Simulation summary

LAK + Boltzmann transport with a constant mean free path gives C15 Al2Sc (space group Fd-3m) (r2SCAN structure) (remark: not checked against measurements) a three-axis-averaged transverse orbital Δρ/ρ(0) at Bℓ = 100 T nm (ℓ the mean free path) of 1.3 %, a three-axis-averaged transverse orbital Δρ/ρ(0) at Bℓ = 1000 T nm (ℓ the mean free path) of 42 %, a relative resistivity change from orbital motion in a longitudinal magnetic field, averaged over three axes at Bℓ = 100 T nm of 0.94 % and a relative resistivity change from orbital motion in a longitudinal magnetic field, averaged over three axes at Bℓ = 1000 T nm of 25 %.
r²SCAN+rVV10 gives an O atom (bonded to Ru, and to Ru of the surface; one of 2 alike) of intact adsorbed RuO4 on (0001) surface of ruthenium with every fcc hollow occupied by one hydrogen atom (coverage 0.99 per nm²) (remark: at best metastable, as a reacted form is lower) an O–Ru bond length of 1.78 angstrom, an adsorbate–substrate bond distance d(O–Ru) of 2.18 angstrom and a height above the topmost non-hydrogen atom of the adsorbate-free surface of 2.3 angstrom.